Calculated properties

When AlCuSTe (Pmm2) is calculated with hybrid DFT (HSE06), the energy relative to the I212121 order is 15.83 meV/atom.

We ran B1WC on AgGaOS (P1) (ordered P1 structure with 60% unlike-atom pairs) (remark: doubtful: it includes the strain energy of another functional's geometry) and found that its energy relative to the I212121 order is 2.186 meV/atom.

When CuAlSSe (Pc) (P1 order with 50% unlike pairs) is calculated with mBEEF (remark: doubtful: it includes the strain energy of another functional's geometry), the energy relative to the I212121 order is -1.228 meV/atom.

We ran DFT (LDA) on AgAsNP (C2) (ordered C2 structure with 36% unlike-atom pairs) (remark: doubtful: it includes the strain energy of another functional's geometry) and found that its energy relative to the I212121 order is 68.34 meV/atom.